Calculated properties

Co<sub>5</sub>Ru (space group Amm2), (100) plane strained biaxially by +1.5%
functional: DFT (PBEsol)
net magnetization: 1.15 μB/atom

Cr<sub>3</sub>InO<sub>4</sub>Cl<sub>4</sub>, 2D slab, isotropic in-plane strain of -0.75%
functional: DFT (PBEsol)
net magnetization: 0.75 μB/atom